r²SCAN+D3(BJ) run on WSTe in Amm2 finished: atomic volume = 21.4 Å³/atom
r2SCAN run on Ti₈Co₆PdPt in P2/m (remark: doubtful) finished: atomic volume = 14.0 Å³/atom